| Compound | System | Theory | Remark | Result |
|---|---|---|---|---|
| amorphous Ga2O3 | Ga atom (bonded to 5 O; to 4 O without the defect; 2.80 Å from the defect) at interstitial H (charge +1; as a hydroxyl; nearest metals Ga at 2.4 Å, Ga at 2.5 Å, Ga at 2.5 Å, Ga at 2.7 Å and Ga at 2.8 Å) | r²SCAN | such values missed their lab check; a learned potential made the glass; the sign means little, as η is near 1 | quadrupole coupling C_Q of ⁷¹Ga 12.9 MHz; field-gradient asymmetry η 0.90 |
| amorphous In-Ga-Zn-O (In:Ga:Zn = 1:3:2) | Ga atom (bonded to 4 O; 2.85 Å from the defect) at an O vacancy (charge +2; the missing O was bonded to 3 Ga; nearest metals Ga at 2.3 Å, Ga at 2.6 Å, Ga at 2.8 Å, Ga at 2.8 Å and Zn at 2.9 Å) | r²SCAN | such values missed their lab check; a learned potential made the glass | quadrupole coupling C_Q of ⁷¹Ga -17.8 MHz; field-gradient asymmetry η 0.82 |
| amorphous In-Ga-Zn-O (In:Ga:Zn = 2:3:1) | Ga atom (bonded to 4 O; 3.31 Å from the defect) at interstitial H (charge -1; as a hydroxyl; nearest metals Ga at 2.4 Å, In at 2.6 Å, Ga at 2.6 Å, In at 3.0 Å and Zn at 3.1 Å) | HSE06 on r2SCAN geometries | such values missed their lab check; a learned potential made the glass; metals trap two of the electrons, and in HSE06 such forms are almost never as stable as charge +1 | quadrupole coupling C_Q of ⁷¹Ga 18.0 MHz |
| a-InGaZnO₄ model prepared by cooling at 270 K/ps | Ga atom (with a share of the trapped electrons; neighbours O at 1.90, 1.95 and 1.95 Å; nearest metal In at 2.92 Å; 1.5 Å from the defect) at an O vacancy (charge 0; the missing O was bonded to 1 In, 1 Ga and 2 Zn; nearest metals Ga at 1.5 Å, In at 1.9 Å, Zn at 2.2 Å, Zn at 2.5 Å and In at 3.5 Å) | HSE06 on r2SCAN geometries | such values missed their lab check; a learned potential made the glass | quadrupole coupling C_Q of ⁷¹Ga 13.3 MHz; field-gradient asymmetry η 0.53 |
| amorphous In-Ga-Zn-O (In:Ga:Zn = 5:1:3) | Ga atom (neighbours O at 1.89, 1.89, 1.99 and 2.02 Å; H at 1.71 Å; nearest metal In at 3.01 Å; 1.71 Å from the defect) at an O vacancy holding one H (charge +1; as H on metal; the missing O was bonded to 1 Ga and 2 Zn; nearest metals Ga at 1.8 Å, Zn at 2.0 Å, Zn at 2.3 Å, Zn at 2.9 Å and Zn at 3.2 Å) | r²SCAN | such values missed their lab check; a learned potential made the glass | quadrupole coupling C_Q of ⁷¹Ga -6.6 MHz; field-gradient asymmetry η 0.73 |
| amorphous In-Ga-Zn oxide (In:Ga:Zn = 3:1:2) | Ga atom (bonded to 4 O at 1.81 to 1.89 Å), defect-free, quenched sample 6 | r2SCAN with semicore states | such values missed their lab check; a learned potential made the glass | quadrupole coupling C_Q of ⁷¹Ga -18.1 MHz |
| amorphous In-Ga mixed oxide with a molar In-to-Ga ratio of 3:1 | Ga atom (bonded to 5 O; 2.91 Å from the defect) at interstitial H (charge +1; as a hydroxyl; nearest metals In at 2.6 Å, In at 2.7 Å, In at 2.8 Å, Ga at 2.9 Å and In at 3.5 Å) | LAK on r2SCAN geometries | such values missed their lab check; a learned potential made the glass | quadrupole coupling C_Q of ⁷¹Ga -17.4 MHz |
| amorphous In-Ga-Zn-O (In:Ga:Zn = 2:2:1) | Ga atom (bonded to 5 O; to 4 O without the defect; 2.66 Å from the defect) at interstitial H (charge -1; as a hydroxyl; nearest metals Zn at 2.3 Å, Zn at 2.4 Å, Ga at 2.7 Å, Zn at 2.7 Å and Ga at 2.7 Å) | LAK on r2SCAN geometries | such values missed their lab check; a learned potential made the glass; the structure isn't a minimum in HSE06; metals trap two of the electrons, and in HSE06 such forms are almost never as stable as charge +1 | quadrupole coupling C_Q of ⁷¹Ga -11.0 MHz |
| amorphous Ga-Zn mixed oxide with a molar Ga-to-Zn ratio of 5:1 | Ga atom (with a share of the trapped electrons; neighbours O at 1.89, 1.91 and 1.95 Å; nearest metal Ga at 2.48 Å; 3.94 Å from the defect) at interstitial H (charge -1; as a hydroxyl; nearest metals Ga at 2.3 Å, Zn at 2.4 Å, Ga at 2.5 Å, Ga at 2.6 Å and Ga at 2.7 Å) | HSE06 on r2SCAN geometries | such values missed their lab check; a learned potential made the glass; metals trap two of the electrons, and in HSE06 such forms are almost never as stable as charge +1; includes a lasting rearrangement of the glass | quadrupole coupling C_Q of ⁷¹Ga -25.5 MHz; field-gradient asymmetry η 0.39 |
| amorphous In-Ga-Zn-O (In:Ga:Zn = 1:4:1) | Ga atom (bonded to 5 O at 1.83 to 2.15 Å), quenched, defect-free, sample ID 2 | HSE06 on r2SCAN geometries | such values missed their lab check; a learned potential made the glass | quadrupole coupling C_Q of ⁷¹Ga 19.4 MHz |
| amorphous In-Ga mixed oxide with a molar In-to-Ga ratio of 1:5 | Ga atom (bonded to 4 O; 3.77 Å from the defect) at interstitial H (charge -1; as a hydroxyl; nearest metals Ga at 2.4 Å, Ga at 2.7 Å, In at 2.7 Å, Ga at 2.9 Å and Ga at 3.6 Å) | LAK on r2SCAN geometries | such values missed their lab check; a learned potential made the glass; metals trap two of the electrons, and in HSE06 such forms are almost never as stable as charge +1; includes a lasting rearrangement of the glass | quadrupole coupling C_Q of ⁷¹Ga 25.8 MHz |
| amorphous In-Ga-Zn oxide (In:Ga:Zn = 4:2:3) | Ga atom (neighbours O at 1.81, 1.87 and 1.93 Å; H at 1.56 Å; nearest metal Zn at 2.87 Å; 1.56 Å from the defect) at an O vacancy holding one H (charge +1; as H on metal; the missing O was bonded to 1 In, 1 Ga and 1 Zn; nearest metals Ga at 1.9 Å, Zn at 2.3 Å, In at 2.6 Å, Zn at 3.0 Å and In at 3.5 Å) | r²SCAN | such values missed their lab check; a learned potential made the glass | quadrupole coupling C_Q of ⁷¹Ga 26.6 MHz; field-gradient asymmetry η 0.88 |